{"formula": "S3SeTe4Y8", "sg": "R-3m, no. 166", "xc": "r²SCAN+rVV10", "volume-normalised absorption cross-section of a small spherical particle in water over 400–700 nm [μm²/μm³]": 28, "volume-normalised absorption cross-section of a small spherical particle in water over 700–1350 nm [μm²/μm³]": 8.8}
{"formula": "intermetallic FeCoRuGa", "sg": "F-43m, no. 216", "xc": "r²SCAN", "ΔEf [eV per atom]": -0.2}
{"formula": "Mo2O13P3", "sg": "Cc, no. 9", "xc": "r²SCAN+U shifted to the HSE06 gap", "refractive index at 589 nm for light polarized almost perpendicular to the bc plane": 1.83, "principal index of refraction at λ = 589 nm with vibration direction 6° from c": 1.83, "real part of the refractive index for E ∥ b at 589 nm": 1.91}
{"formula": "Cl2Cs3ORb", "sg": "Immm, no. 71", "xc": "r²SCAN+rVV10", "average Bader charge of Cs [e]": 0.80, "average Bader charge of Rb [e]": 0.81, "average Bader charge of O [e]": -1.48, "average Bader charge of Cl [e]": -0.87}
{"formula": "LiMnO4 (lithium permanganate)", "sg": "Cmcm, no. 63", "xc": "r²SCAN", "effective mass of electrons [m₀]": 1.70}
{"formula": "Li5ScSn6", "sg": "P2/m", "xc": "r²SCAN", "spectral width of the indefinite-permittivity range [eV]": 0.00, "average interband contribution to Im(ε) in the 800–2500 nm range": 48}
{"formula": "Pu2BrCl3", "sg": "C2/m", "xc": "r²SCAN+U", "average volume per atom [Å^3/atom]": 34}
{"formula": "green phase Lu-211", "xc": "r²SCAN shifted to the HSE06 gap", "refractive index n along [100] at λ = 589 nm": 2.12, "real part of the refractive index for E ∥ b at 589 nm": 2.12, "n (E ∥ c, λ = 589 nm)": 2.01}
{"formula": "MoPt2GeSi2", "sg": "Pmc21", "xc": "r²SCAN", "ΔEf [eV per atom]": -0.6}
{"formula": "UO2 (uranous oxide)", "sg": "Fm-3m, no. 225", "xc": "r²SCAN+U", "⟨V_Bader⟩(U) [Å3]": 16.1, "⟨V_Bader⟩(O) [Å3]": 12.5}
{"formula": "RbMgMnCl5 (rubidium magnesium manganese chloride)", "sg": "C2/c, no. 15", "xc": "HSE06", "magnitude of the largest Mn magnetic moment within atomic spheres [Bohr magnetons]": 4.35}
{"formula": "Tl2GeF7", "sg": "P1", "xc": "r²SCAN", "⟨V_Bader⟩(Tl) [Å3]": 27.7, "⟨V_Bader⟩(Ge) [Å3]": 5.5, "⟨V_Bader⟩(F) [Å3]": 15.4}
{"formula": "K3Ca2MoO6 (potassium calcium molybdenum oxide)", "sg": "C2/m, no. 12", "xc": "r²SCAN+U", "ΔEf [eV per atom]": -2.4}
{"formula": "Ba4AlIr2O10 (barium aluminum iridium oxide)", "sg": "Cmc21, no. 36", "xc": "r²SCAN", "shortest Al–O distance [angstrom]": 1.77, "shortest Ir–O distance [angstrom]": 1.95, "shortest Ba–O distance [angstrom]": 2.58}
{"formula": "In3P", "sg": "R-3m", "xc": "r²SCAN+rVV10", "remark": "metallic, and in good metals electrons carry most of the heat", "K/μ": 1.82, "longitudinal sound velocity [km s⁻¹]": 3.75, "transverse wave speed cT [km s⁻¹]": 2.11, "mean sound velocity vm [km s⁻¹]": 2.35, "TD [K]": 242, "theoretical minimum κL [W/m-K]": 0.53}
{"formula": "In3Zr3TiS8", "sg": "R-3m", "xc": "r²SCAN", "⟨V_Bader⟩(In) [Å3]": 27.4, "⟨V_Bader⟩(Zr) [Å3]": 12.9, "⟨V_Bader⟩(Ti) [Å3]": 9.8, "⟨V_Bader⟩(S) [Å3]": 26.6}